Computed values

Compound & Space group & System & Theory & Remark & Result \\
\hline
reaction TaH3(NH3)Cp2* → TaH3Cp2* + NH3* on N-terminated ε-TaN(10-11) & - & - & r2SCAN+rVV10//rev-vdW-DF2 & the same calculation in rev-vdW-DF2 missed its lab check; an adsorbate's ring lies on the surface, and has nearly left its metal & activation barrier from the adsorbed reactant 0.65 eV \\
MoP & P-6m2 & free-standing 2.05 nm diameter [0001] nanowire, 73 atoms per repeat, as Mo37P36 & r2SCAN & magnetic here, unlike the bulk, perhaps spuriously; functionals differ widely on its moments; its moments gain little, and may vanish with more k-points & largest atomic magnetic moment 0.17 μB; lowest atomic magnetic moment (negative if opposed to the largest) -0.14 μB; net sum of the atomic magnetic moments (per 73-atom cell) 0.20 μB \\
SiO₂(101) surface in the α-cristobalite phase with a silanol number of 4.9 OH/nm² (single silanols) & - & etch step (*O)3SiF + HF(g) + H2O(g) → (*O)2SiF2 + *OH + H2O(g) (HF breaking the Si-O back bond, with H2O as the proton's relay; biaxially strained by -2%), A_cell = 1.57 nm² & RPBE//r2SCAN+rVV10 & not checked against measurements; a better way to the gas may need less & desorption energy of the gaseous product 0.34 eV \\
SiCH₃* → CH₃* + Si* step on the (101) face of Al/Cu-terminated θ-CuAl₂ & - & - & harmonic transition-state theory on r2SCAN+rVV10//rev-vdW-DF2 & the same calculation in rev-vdW-DF2 missed its lab check on barriers & log10 of the forward rate constant in s⁻¹ (200 °C) 1.7; log10 of the forward rate constant in s⁻¹ (300 °C) 3.5; log10 of the forward rate constant in s⁻¹ (400 °C) 4.8; log10 of the backward rate constant in s⁻¹ (300 °C, per site at unit coverages) 2.8 \\